Computed values

When a Cr dopant on a Zr site (Cr<sub>Zr</sub>) in ferroelectric orthorhombic O<sub>2</sub>Zr is calculated with DD-RSH-CAM (remark: less sure for a partly filled d or f shell; this method missed its lab check), the transition level ε(2−/−) measured from the VBM is 4.67 eV and the transition level ε(2−/−) measured down from the CBM is 1.80 eV.